First-principles data

## hcp Ni [P63/mmc]
MACE-MPA-0 (machine-learned potential) results
elastic tensor component C44: 68.85 GPa
Hill-averaged Poisson ratio: 0.319
longitudinal acoustic velocity (polycrystalline average): 5.937 km/s
polycrystalline transverse sound velocity: 3.059 km/s
θ_D from the mean sound velocity: 460.0 K
experimental value: Ni (Fm-3m): longitudinal speed of sound = 6040 m/s (298 K), transverse speed of sound = 2.96 km/s (293 K, isotropic solid); Ni (fcc, Fm-3m): Poisson's ratio = 0.312, Debye temperature = 375 K

## Ba2ZrOsO6 [Fm-3m, No. 225], at 1.5 GPa
LAK results
DOS within ~0.2 eV of E_F: 0.202 states/eV per atom
spin polarization near the Fermi level: -100 %
largest on-site spin moment: 1.609 μ_B